DFT results

Q: What does r2SCAN give for NbNi₅ (space group No. 65)?
A: The density of states within about 0.2 eV of the Fermi level is 0.837 states/eV per atom, the shear modulus (Hill average) is 93.47 GPa, the Young's modulus (Hill average) is 246.4 GPa, the Poisson's ratio (Hill average) is 0.318, the longitudinal speed of sound in a polycrystal is 6.141 km/s and the transverse speed of sound in a polycrystal is 3.172 km/s.

Task: estimate the rSCAN result for HfCo3B (space group Pm-3m).
Answer: formation energy -0.32 eV per atom

Task: estimate the HSE06 result for La4Se3SCl4 (space group Pm) (-1.2% biaxial strain in the (001) plane).
Answer: calculated smallest direct gap 2.214 eV

Q: What does r2SCAN give for Ba₅Sb₂P₂ (space group No. 9)?
A: The mean distance from P to its nearest neighbour is 2.936 Å and the mean distance from Sb to its nearest neighbour is 3.017 Å.

Task: estimate the SevenNet-0 (machine-learned potential) result for InAl₃P₂Sb₂ (space group No. 8) (+1.5% shear deformation between [010] and [001]).
Answer: lowest optical phonon at the zone centre (negative if imaginary) 50.38 cm⁻¹

Q: What does r2SCAN give for MgWRh₂ (space group No. 123) (+1.5% (100) biaxial strain) (remark: doubtful)?
A: The energy relative to the unstrained cell is 6.026 meV/atom.

Task: estimate the SevenNet-l3i5 (machine-learned potential) result for TiIrAl₄ (space group No. 65).
Answer: volume 18.1 Å³ per atom

Task: estimate the optB88-vdW result for Rb₂PdF₃Br (space group No. 38) (remark: doubtful).
Answer: mean electron effective mass 1.37 electron masses

Q: What does PBEsol give for TaNbMo₂ (space group No. 12)?
A: The Poisson's ratio (Hill average) is 0.342, the longitudinal speed of sound in a polycrystal is 5.434 km/s, the transverse speed of sound in a polycrystal is 2.662 km/s and the elastic Debye temperature is 350.9 K.

Task: estimate the r²SCAN+D3(BJ)-ATM result for Rb₃ScAl₂Sb₃H₃ (space group No. 146).
Answer: formation energy -0.50 eV per atom

Task: estimate the LDA result for BaPbSO6 (space group P312) (on the lattice of RaPbSO6).
Answer: lowest optical phonon at the zone centre (negative if imaginary) 80.32 cm⁻¹

Task: estimate the LDA result for Na2CdSiS2Se2 (space group Fmm2) (remark: doubtful).
Answer: hole mass (harmonic mean over directions) 0.898 m_e

Q: What does LDA give for Heusler VRu₂Ga?
A: The volume is 12.9 Å³ per atom.

Q: What does r²SCAN+D3(BJ) give for GeSiC₂ (space group No. 187) (remark: without LO-TO splitting)?
A: The highest zone-center phonon frequency is 939 cm⁻¹.

Q: What does HSE06 give for Ag₆TeS₆ (space group No. 166)?
A: The volume is 21.4 Å³ per atom.

Q: What does PET-MAD-S 1.6 (machine-learned potential) give for In2Al5P7 (space group R3m)?
A: The volume is 21.9 Å³ per atom.

Task: estimate the HSE06 result for HfTiMo₂Si₄ (space group No. 6).
Answer: calculated band gap 0.00 eV

Task: estimate the r2SCAN result for CdHgZn₅Te₇ (space group No. 160).
Answer: lowest optical phonon at the zone centre (negative if imaginary) 17.85 cm⁻¹

Task: estimate the PBEsol result for Pd₄Au₃Al (space group No. 139).
Answer: resistivity at 300 K 6.0 μΩ cm

Q: What does PBEsol+D3 give for Na₂AuH₅ (space group No. 107)?
A: The formation energy is -0.19 eV per atom.

Q: What does MACE-MPA-0+D3(BJ) (machine-learned potential) give for AgHfVO₅ (space group No. 15) (remark: doubtful: it relaxed to a cell whose proportions differ from the given one's by over 8%; without LO-TO splitting)?
A: The highest zone-center phonon frequency is 880 cm⁻¹.

Q: What does PBEsol give for BeLiVO₄ (space group No. 82) (+1.5% (100) biaxial strain)?
A: The volume is 11.3 Å³ per atom.

Q: What does rMS-RPBEl give for CdIn2HfO6 (space group R3)?
A: The volume is 13.3 Å³ per atom.

Q: What does LAK give for PdMnO₂ (space group No. 166)?
A: The density of states within about 0.2 eV of the Fermi level is 0.449 states/eV per atom, the mean Fermi velocity is 3.258 10⁵ m/s, the spin polarisation near the Fermi level is 55.46 % and the largest spin moment on one atom is 3.756 μB.